Q: What does PBEsol give for a Ta atom occupying a Np lattice site (next to 4 O and 2 S) in Np4 O3 S1 (space group Pm-3m) (12.5% Ta doping)?
A: The mean dopant–neighbour distance over the 6 closest atoms is 2.517 Å and the per-atom volume change ΔV/V_0 is 0.185 %.

Task: estimate the PBEsol result for As substituting for Se (next to 3 Cr and 1 Mn) in AgCr4MnSe8 (space group I-4m2) (1 in 16).
Answer: N(E) within ~0.4 eV of E_F 0.280 states/eV per atom, degree of spin polarisation around E_F 86.02 %, total spin magnetic moment of the cell 31 μB and largest atomic spin magnetic moment 3.983 μB

Task: estimate the r2SCAN result for Hf1 N1 Zr2 (space group R-3m).
Answer: cell parameter a 3.237 Å, unit-cell edge length c 23.64 Å, mass density 8.711 g/cm3, mean NN distance 2.519 Å and shortest nearest-neighbor distance 2.284 Å

Task: estimate the SOGGA result for Co2 Ge3 Ni2 Pd2 (space group Amm2).
Answer: atomic volume 12.5 A^3/atom

Task: estimate the PBEsol result for a neutral vacancy on the B sublattice (site 3 of 3) in chromium diboride (space group P63/mmc) (supercell of 48 atoms).
Answer: N(E) within ~0.4 eV of E_F 0.435 states/eV per atom, degree of spin polarisation around E_F -0.43 % and largest atomic spin magnetic moment 0.526 μB

Q: What does PBEsol give for a Ge atom occupying a P lattice site (site 3 of 3) in Al1 In5 P6 (space group C2) (1-in-18 replacement) (remark: doubtful: it relaxed to a cell whose proportions differ from the given one's by over 8%)?
A: The energy of substitution is 1.61 eV.

Q: What does r2SCAN give for Co5 Te6 (space group R-3) (remark: doubtful: a missing or small moment may come from starting with too little spin, or none)?
A: The incompressibility is 102 GPa.

Q: What does PET-OMat-S (machine-learned potential) give for Ca9In4 (space group I4/m)?
A: The Hill-averaged shear modulus G_H is 9.74 GPa, the Young's modulus E in the Hill approximation is 25.96 GPa, the stiffness matrix element C11 is 35.70 GPa, the stiffness matrix element C12 is 21.44 GPa, the stiffness matrix element C13 is 17.66 GPa and the stiffness matrix element C33 is 49.32 GPa.

Q: What does r2SCAN give for beta-nickel diarsenide?
A: The N(E) within ~0.2 eV of E_F is 0.376 states/eV per atom.

Task: estimate the PBEsol result for fergusonite gadolinium tantalate (space group C2/c).
Answer: shortest nearest-neighbor distance 1.867 Å

Q: What does HSE06 give for Co1 Ir1 La1 P2 (space group I-4m2)?
A: The stiffness matrix element C33 is 167.4 GPa, the stiffness matrix element C44 is 18.85 GPa and the Poisson's ratio (Voigt–Reuss–Hill average) is 0.351.

Task: estimate the PBEsol result for Hf substituting for Sc (site 4 of 4) in YSc4AlN6 (space group Pm) (1 in 16) (remark: doubtful: it relaxed to a cell whose proportions differ from the given one's by over 8%).
Answer: calculated HOMO-LUMO energy gap ΔE_HL 0.000 eV